First-principles data

a-In–Ga–Zn–O with cation ratio In:Ga:Zn = 3:1:1, O atom (bonded to 2 In, 1 Ga and 1 Zn; 3.89 Å from the defect) at interstitial H (charge +1; as a hydroxyl; nearest metals In at 2.4 Å, In at 2.5 Å, In at 2.6 Å, Ga at 3.1 Å and In at 3.1 Å) by DFT-r2SCAN (remark: such values missed their lab check; a learned potential made the glass; the sign means little, as η is near 1) -> quadrupole coupling C_Q of ¹⁷O -1.75 MHz, field-gradient asymmetry η 0.90
amorphous Ga2O3, O atom (bonded to 3 Ga; 2.76 Å from the defect) at an O vacancy holding one H (charge +1; as H on metal; the missing O was bonded to 4 Ga; nearest metals Ga at 1.8 Å, Ga at 2.1 Å, Ga at 2.2 Å, Ga at 2.3 Å and Ga at 3.4 Å) by HSE06 on r2SCAN geometries (remark: such values missed their lab check; a learned potential made the glass) -> quadrupole coupling C_Q of ¹⁷O 4.17 MHz
amorphous InGaZnO4 (cooled at 270 K/ps), O atom (bonded to 2 In and 1 Ga; to 3 In and 1 Ga without the defect; 2.55 Å from the defect) at an O vacancy holding two H (charge +2; as one H on metal and a hydroxyl; the missing O was bonded to 2 In and 1 Ga; nearest metals Ga at 1.8 Å, In at 2.4 Å, Zn at 2.9 Å, In at 3.0 Å and In at 3.7 Å) by DFT-r2SCAN (remark: such values missed their lab check; a learned potential made the glass) -> quadrupole coupling C_Q of ¹⁷O 4.24 MHz, field-gradient asymmetry η 0.44
a-InGaO (In:Ga = 1:1), O atom (bonded to 3 In and 1 Ga at 1.90 to 2.39 Å), pristine, quenched model 4 by r2SCAN with semicore states (remark: such values missed their lab check; a learned potential made the glass) -> quadrupole coupling C_Q of ¹⁷O 3.65 MHz
a-In–Ga–Zn–O with cation ratio In:Ga:Zn = 1:1:4, O atom (bonded to 1 Ga and 3 Zn at 1.85 to 2.01 Å), pristine, quenched model 2 by DFT-r2SCAN (remark: such values missed their lab check; a learned potential made the glass) -> quadrupole coupling C_Q of ¹⁷O 2.11 MHz, field-gradient asymmetry η 0.76
a-In–Ga–Zn–O with cation ratio In:Ga:Zn = 1:2:1, O atom (neighbours Zn at 1.93 Å (which has 4 O), Ga at 1.96 Å (4 O), In at 2.14 Å (5 O), In at 2.58 Å (6 O); 2.04 Å from the defect) at an O vacancy holding one H (charge -1; as H on metal; the missing O was bonded to 1 In, 2 Ga and 1 Zn; nearest metals Ga at 1.8 Å, In at 2.0 Å, In at 2.2 Å, Zn at 2.5 Å and In at 3.2 Å) by DFT-r2SCAN (remark: such values missed their lab check; a learned potential made the glass; the structure isn't a minimum in HSE06; metals trap two of the electrons, and in HSE06 such forms are almost never as stable as charge +1) -> quadrupole coupling C_Q of ¹⁷O 3.63 MHz, field-gradient asymmetry η 0.62
a-In–Ga–Zn–O with cation ratio In:Ga:Zn = 5:1:3, O atom (bonded to 2 In and 2 Zn; 3.32 Å from the defect) at an O vacancy (charge +2; the missing O was bonded to 1 Ga and 2 Zn; nearest metals Zn at 2.4 Å, Ga at 2.5 Å, Zn at 2.7 Å, Zn at 3.0 Å and Zn at 3.4 Å) by HSE06 on r2SCAN geometries (remark: such values missed their lab check; a learned potential made the glass; includes a lasting rearrangement of the glass) -> quadrupole coupling C_Q of ¹⁷O -2.55 MHz
amorphous Ga-Zn oxide (Ga:Zn = 1:1), O atom (bonded to 2 Ga and 1 Zn at 1.84 to 2.02 Å), defect-free, quenched sample 2 by HSE06 on r2SCAN geometries (remark: such values missed their lab check; a learned potential made the glass) -> quadrupole coupling C_Q of ¹⁷O 5.53 MHz
a-In–Ga–Zn–O with cation ratio In:Ga:Zn = 1:1:2, O atom (bonded to 2 In and 2 Zn; 3.07 Å from the defect) at an O vacancy holding one H (charge +1; as H on metal; the missing O was bonded to 2 In and 2 Zn; nearest metals Zn at 1.9 Å, In at 2.1 Å, In at 2.5 Å, Zn at 3.0 Å and Ga at 3.4 Å) by DFT-r2SCAN (remark: such values missed their lab check; a learned potential made the glass) -> quadrupole coupling C_Q of ¹⁷O -2.29 MHz, field-gradient asymmetry η 0.57
a-In–Ga–Zn–O with cation ratio In:Ga:Zn = 10:1:1, O atom (bonded to 2 In, 1 Ga and 1 Zn; 3.38 Å from the defect) at interstitial H (charge -1; as H on metal; nearest metals Zn at 1.8 Å, In at 2.0 Å, In at 2.1 Å, Zn at 3.2 Å and In at 3.3 Å) by HSE06 on r2SCAN geometries (remark: such values missed their lab check; a learned potential made the glass; usually not the lowest form at this charge) -> quadrupole coupling C_Q of ¹⁷O 2.96 MHz
a-GaZnO (Ga:Zn = 1:2), O atom (of a hydroxyl; neighbours Zn at 2.06 Å (which has 4 O), Zn at 2.21 Å (4 O), Zn at 2.30 Å (5 O); H at 0.973 Å; 0.97 Å from the defect) at interstitial H (charge +1; as a hydroxyl; nearest metals Zn at 2.5 Å, Zn at 2.5 Å, Zn at 2.7 Å, Zn at 2.9 Å and Zn at 3.2 Å) by LAK on r2SCAN geometries (remark: such values missed their lab check; a learned potential made the glass; includes a lasting rearrangement of the glass) -> quadrupole coupling C_Q of ¹⁷O -6.43 MHz, field-gradient asymmetry η 0.37
a-In–Ga–Zn–O with cation ratio In:Ga:Zn = 1:3:6, O atom (bonded to 3 Zn; 3.92 Å from the defect) at interstitial H (charge +1; as a hydroxyl; nearest metals Ga at 2.4 Å, Zn at 2.6 Å, Zn at 2.7 Å, Zn at 2.8 Å and Ga at 3.2 Å) by DFT-r2SCAN (remark: such values missed their lab check; a learned potential made the glass) -> quadrupole coupling C_Q of ¹⁷O 4.97 MHz, field-gradient asymmetry η 0.08
a-In–Ga–Zn–O with cation ratio In:Ga:Zn = 2:3:1, O atom (bonded to 2 In and 1 Ga; 3.23 Å from the defect) at an O vacancy (charge +2; the missing O was bonded to 1 In and 2 Ga; nearest metals Ga at 2.2 Å, In at 2.3 Å, Ga at 2.4 Å, Ga at 3.4 Å and Zn at 3.5 Å) by LAK on r2SCAN geometries (remark: such values missed their lab check; a learned potential made the glass) -> quadrupole coupling C_Q of ¹⁷O 4.34 MHz
amorphous In-Zn oxide (In:Zn = 2:1), O atom (bonded to 3 In and 1 Zn at 2.10 to 2.23 Å), defect-free, quenched sample 2 by LAK on r2SCAN geometries (remark: such values missed their lab check; a learned potential made the glass) -> quadrupole coupling C_Q of ¹⁷O 2.90 MHz
a-In–Ga–Zn–O with cation ratio In:Ga:Zn = 2:1:1, O atom (bonded to 2 In and 2 Zn; to 1 In and 3 Zn without the defect; 3.58 Å from the defect) at interstitial H (charge -1; as a hydroxyl; nearest metals Ga at 2.4 Å, In at 2.7 Å, In at 2.9 Å, Zn at 2.9 Å and In at 3.1 Å) by LAK on r2SCAN geometries (remark: such values missed their lab check; a learned potential made the glass; the structure isn't a minimum in HSE06; it may ionize in a larger cell; metals trap two of the electrons, and in HSE06 such forms are almost never as stable as charge +1; includes a lasting rearrangement of the glass) -> quadrupole coupling C_Q of ¹⁷O 3.81 MHz
amorphous In-Ga oxide (In:Ga = 3:1), O atom (bonded to 2 In and 1 Ga at 1.84 to 2.20 Å), defect-free, quenched sample 3 by r2SCAN with semicore states (remark: such values missed their lab check; a learned potential made the glass) -> quadrupole coupling C_Q of ¹⁷O 5.86 MHz
a-In–Ga–Zn–O with cation ratio In:Ga:Zn = 2:2:1, O atom (bonded to 1 In and 2 Ga at 1.81 to 2.18 Å), pristine, quenched model 1 by DFT-r2SCAN (remark: such values missed their lab check; a learned potential made the glass) -> quadrupole coupling C_Q of ¹⁷O 6.10 MHz, field-gradient asymmetry η 0.15
a-InZnO (In:Zn = 1:1), O atom (neighbours Zn at 2.04 Å (which has 5 O), In at 2.06 Å (5 O), Zn at 2.15 Å (5 O), In at 2.21 Å (5 O); 2.55 Å from the defect) at interstitial H (charge -1; as H on metal; nearest metals In at 1.8 Å, Zn at 1.9 Å, In at 2.5 Å, In at 2.8 Å and Zn at 2.8 Å) by DFT-r2SCAN (remark: such values missed their lab check; a learned potential made the glass; usually not the lowest form at this charge; the sign means little, as η is near 1) -> quadrupole coupling C_Q of ¹⁷O 2.34 MHz, field-gradient asymmetry η 0.97
a-In–Ga–Zn–O with cation ratio In:Ga:Zn = 2:1:3, O atom (bonded to 1 In and 3 Zn; 3.30 Å from the defect) at an O vacancy holding one H (charge +1; as H on metal; the missing O was bonded to 1 In and 2 Zn; nearest metals Zn at 2.0 Å, Zn at 2.2 Å, In at 2.5 Å, Zn at 3.0 Å and In at 3.1 Å) by DFT-r2SCAN (remark: such values missed their lab check; a learned potential made the glass) -> quadrupole coupling C_Q of ¹⁷O -1.93 MHz, field-gradient asymmetry η 0.43
a-In–Ga–Zn–O with cation ratio In:Ga:Zn = 4:1:1, O atom (bonded to 3 In and 1 Zn; 2.79 Å from the defect) at interstitial H (charge -1; as H on metal; nearest metals Zn at 1.6 Å, In at 1.8 Å, In at 3.0 Å, Ga at 3.2 Å and In at 3.2 Å) by DFT-r2SCAN (remark: such values missed their lab check; a learned potential made the glass; usually not the lowest form at this charge) -> quadrupole coupling C_Q of ¹⁷O 1.91 MHz, field-gradient asymmetry η 0.83
amorphous In2O3, O atom (bonded to 3 In; 2.69 Å from the defect) at interstitial H (charge -1; as a hydroxyl; nearest metals In at 2.7 Å, In at 2.9 Å, In at 2.9 Å, In at 3.0 Å and In at 3.2 Å) by LAK on r2SCAN geometries (remark: such values missed their lab check; a learned potential made the glass; the structure isn't a minimum in HSE06; it may ionize in a larger cell; metals trap two of the electrons, and in HSE06 such forms are almost never as stable as charge +1; includes a lasting rearrangement of the glass) -> quadrupole coupling C_Q of ¹⁷O 4.76 MHz
amorphous In-Ga-Zn oxide (In:Ga:Zn = 4:2:3), O atom (bonded to 4 In at 2.09 to 2.39 Å), defect-free, quenched sample 3 by HSE06 on r2SCAN geometries (remark: such values missed their lab check; a learned potential made the glass) -> quadrupole coupling C_Q of ¹⁷O 2.14 MHz
amorphous In-Ga-Zn oxide (In:Ga:Zn = 3:1:2), O atom (bonded to 2 In and 2 Zn; 3.27 Å from the defect) at interstitial H (charge -1; as a hydroxyl; nearest metals Zn at 2.2 Å, In at 2.5 Å, In at 2.7 Å, Ga at 3.3 Å and Ga at 3.3 Å) by HSE06 on r2SCAN geometries (remark: such values missed their lab check; a learned potential made the glass; the structure isn't a minimum in HSE06; it may ionize in a larger cell; metals trap two of the electrons, and in HSE06 such forms are almost never as stable as charge +1; includes a lasting rearrangement of the glass) -> quadrupole coupling C_Q of ¹⁷O -3.39 MHz
a-In–Ga–Zn–O with cation ratio In:Ga:Zn = 1:3:2, O atom (bonded to 1 In, 1 Ga and 3 Zn; 3.44 Å from the defect) at interstitial H (charge +1; as a hydroxyl; nearest metals Ga at 2.4 Å, Zn at 2.6 Å, In at 2.6 Å, Ga at 2.7 Å and Zn at 2.9 Å) by DFT-r2SCAN (remark: such values missed their lab check; a learned potential made the glass) -> quadrupole coupling C_Q of ¹⁷O 1.82 MHz, field-gradient asymmetry η 0.25